compound  system  method  remark  principal component of A(¹⁴N) with the smallest absolute value [MHz]  ¹⁴N HFC principal value Aii (second largest in magnitude) [MHz]  A(¹⁴N) principal value (largest in magnitude) [MHz]  core-polarization contribution to the ¹⁴N isotropic hyperfine coupling constant [MHz]
wurtzite AlN  beryllium-on-aluminum substitution, charge 0, spin 1/2, about C3v symmetry, nucleus: N with 1 Be at 1.72 Å and 3 Al at 1.89 to 1.91 Å, 3.23 Å from the atom with the most spin, mean of 3 alike  HSE06 hybrid DFT  -  0.75  0.77  5.11  -1.32
wurtzite GaN  pair made of an iron-on-gallium substitution and a lithium-on-gallium substitution, charge -1, spin 3, about Cs symmetry, nucleus: N with 3 Ga at 1.94 to 1.95 Å, 3.31 Å from the atom with the most spin  HSE06 hybrid DFT  a state with opposed spins is lower; not HSE06's ground state  -1.14  -1.41  16.9  -6.19